Sc<sub>2</sub>Pd<sub>3</sub>Zn (P-3m1, #164) by r2SCAN → mean Bader basin volume (Sc) 10.3 Å³, mean Bader basin volume (Pd) 21.5 Å³, mean Bader basin volume (Zn) 13.8 Å³
tetragonal LiNH<sub>2</sub> by r2SCAN → hole mass (in the ab plane) 4.7 m_e
HfRu<sub>4</sub>Zn<sub>2</sub>Ge (P4/mmm, #123) by r2SCAN → interband ε2 (0.5 eV) 91, interband ε2 (0.75 eV) 42, interband ε2 (1 eV) 30, interband ε2 (1.25 eV) 21, interband ε2 (1.5 eV) 14, interband ε2 (2 eV) 12
Pd<sub>6</sub>AgAu<sub>5</sub> (P2/m, #10) by r2SCAN → states at the Fermi level 0.48 per eV per atom